First-principles data

Q: What does SG4 give for the rhombohedral polonium(10-10) surface (slab thickness = 12.4 Å)?
A: The work function φ is 3.98 eV.

Q: What does PBEsol+D3(BJ) give for Ca2AgCu3P4 in #115 (remark: doubtful)?
A: The extinction coefficient κ (λ = 589 nm) is 2.021.

Q: What does LDA give for a substitutional N impurity at the C site (site 1 of 4) in ordered Si3.5Ge1.5C2 in #1 (substitution level 1/8)?
A: The DOS near EF (about ±0.4 eV) is 0.166 states/eV per atom.

Q: What does rVV10 give for a substitutional P impurity at the S site (site 4 of 4) in W2VReS8 in #25 (substitution level 1/16)?
A: The substitution energy is 1.66 eV.

Task: estimate the r²SCAN+D3(BJ)-ATM result for KGaPo2 in I4/mcm.
Answer: ΔHf -0.65 eV per atom

Task: estimate the PBEsol result for a neutral Gd vacancy defect in CsGdS2 in #166 (28-atom cell, μi = μi(pure element)).
Answer: formation energy 9.71 eV

Q: What does LDA give for ZrCoGe in #129 (remark: doubtful: it includes the strain energy of another functional's geometry)?
A: The ΔHf is -0.78 eV per atom.

Task: estimate the r²SCAN+SOC result for Br substituting for Te in Pt3Bi4Te2 in P31m (1 in 6).
Answer: DOS near EF (about ±0.4 eV) 0.403 states/eV per atom

Task: estimate the PBEsol result for a neutral Co vacancy in RuIrCo in I4mm (27-atom cell).
Answer: avg. 1NN radial relaxation around the defect (+ outward, − inward) 0.018 Å and maximum host-atom displacement Δr_max 0.041 Å

Q: What does WC give for a substitutional Bi impurity at the Se site in ordered Mg0.5Cd0.5Se in #115 (substitution level 1/16) (remark: doubtful: it includes the strain energy of another functional's geometry)?
A: The substitution energy is 3.33 eV.

Task: estimate the r²SCAN+D3(BJ) result for Mg3Ga in Fmmm.
Answer: calculated energy gap 0.00 eV

Q: What does PBEsol+DMFT give for a substitutional I impurity at the Se site (site 6 of 8) in TiVSn2Se8 in #1 (substitution level 1/16)?
A: The maximum long-time d-shell magnetic moment in the paramagnetic phase is 1.356 μB and the maximum instantaneous local moment of a d shell is 2.184 μB.

Task: estimate the HSE06 result for the Sc2RuAl3(10-10) surface in #194 (slab thickness = 9.1 Å).
Answer: calculated energy gap 0.00 eV

Task: estimate the LDA result for a neutral Sn-on-S antisite (site 9 of 9) in TiSn4S9Se in #1 (30-atom cell, μi = μi(pure element)) (remark: doubtful: it includes the strain energy of another functional's geometry).
Answer: formation energy 1.14 eV

Q: What does HSE06 give for the TaFe4Al3(110) surface in #123 (slab thickness = 6.2 Å)?
A: The magnetic moment per atom is 1.11 Bohr magnetons per atom.

Task: estimate the vdW-DF-cx result for BaMg3 in #225.
Answer: DOS near EF (about ±0.2 eV) 0.800 states/eV per atom

Task: estimate the HSEsol result for the InMnF3(100) surface in #40 (slab thickness = 6.1 Å) (remark: not the ground state; doubtful: it includes the strain energy of another functional's geometry).
Answer: surface energy σ 0.21 J m⁻²

Q: What does r²SCAN+SOC give for the (010) surface of Rh5Sn in Cmmm (17.4 Å film) (remark: doubtful: it includes the strain energy of another functional's geometry)?
A: The surface energy σ is 2.61 J m⁻².

Q: What does HSE06 give for a substitutional Ta impurity at the Nb site (site 2 of 2) in Nb2GeO6 in #9 (substitution level 1/8)?
A: The calculated largest spacing between adjacent energy levels near the Fermi level is 2.880 eV and the calculated energy gap between occupied and unoccupied states is 2.880 eV.

Q: What does r2SCAN give for a substitutional Sb impurity at the Ge site (site 6 of 8) in SnGe2 in #8 (substitution level 1/24)?
A: The substitution energy is 0.51 eV.

Task: estimate the MACE-MPA-0 (machine-learned potential) result for a neutral As vacancy defect (site 3 of 5) in Ga2Al6As5Sb3 in #8 (48-atom cell, μi = μi(pure element)).
Answer: formation energy 3.11 eV

Task: estimate the HISS result for Y3NiZn2Al3 in #189.
Answer: DOS near EF (about ±0.4 eV) 0.440 states/eV per atom

Task: estimate the PBEsol result for Fr2PtH2 in #139.
Answer: calculated largest spacing between adjacent energy levels near the Fermi level 1.232 eV and calculated energy gap between occupied and unoccupied states 1.232 eV

Q: What does vdW-DF2 give for CdBeHg2Te4 in I-42m?
A: The stiffness matrix element C44 is 17.86 GPa, the largest normal-mode wavenumber at the simulation cell's Brillouin-zone center is 342.3 cm^-1, the mixing energy relative to CdHg3Te4 and CdBe3Te4 in the I-42m structure is 8.343 meV/atom, the isotropic Poisson ratio (VRH) is 0.316, the longitudinal wave speed cL in a polycrystal is 2.860 km/s and the vt (polycrystal) is 1.482 km/s.